{"formula": "O vacancy with 2 of its neighboring O swapped for 2 N, near the a-Al2O3/a-SiO2 interface", "case": "a-Al2O3 side of interface 1, d = 0.6 Å", "xc": "HSE06 hybrid DFT", "remark": "one site in one model; includes a wider rearrangement of the stack; not checked against measurements", "reaction energy of passivation referenced to N2 and O2 molecules (exothermic < 0), Fermi level at amorphous Al2O3 mid-gap [eV]": 6.66}
{"formula": "O vacancy with 2 of its neighboring O swapped for 2 N, near the a-SiO2/a-InGaZnO4 interface", "case": "a-SiO2 side of interface 1, d = 1.6 Å", "xc": "HISS", "remark": "one site in one model; includes a wider rearrangement of the stack; not checked against measurements", "reaction energy of passivation referenced to N2 and O2 molecules (exothermic < 0), Fermi level at amorphous InGaZnO4 mid-gap [eV]": 8.67}